Computed values

Ta-Al compound TaAl3 in I4/mmm, D0₂₂ lattice under equibiaxial tension in (110), out-of-plane stress relaxed; DFT-r2SCAN (remark: past the first instability in r2SCAN); length of the most stretched Ta–Al bond at 14% biaxial strain: 3.090 angstrom; length of the most stretched Ta–Al bond at 16% biaxial strain: 3.144 angstrom; length of the most stretched Ta–Al bond at 18% biaxial strain: 3.198 angstrom; length of the most stretched Ta–Al bond at 20% biaxial strain: 3.252 angstrom; length of the most stretched Ta–Al bond at 22% biaxial strain: 3.307 angstrom; length of the most stretched Ta–Al bond at 24% biaxial strain: 3.361 angstrom